formula	space group	case	theory	result
Li$_2$Ga$_2$Se$_3$Te	C2, No. 5	+2% biaxial strain in the (010) plane, other dimensions held	PBEsol	static dielectric constant κ 9
β-RbSiH$_3$	-	-	HSE06	calculated E$_{gap}$ 2.9 eV